According to r2SCAN with semicore states, a Ga atom (bonded to 5 O at 1.89 to 2.09 Å) in InGaZnO4 quenched into the amorphous state at 270 K ps⁻¹ (sample 4, generated by quenching, no defect introduced) (remark: such values missed their lab check; a learned potential made the glass) has a ⁷¹Ga NMR quadrupolar coupling parameter C_Q of 17.3 MHz.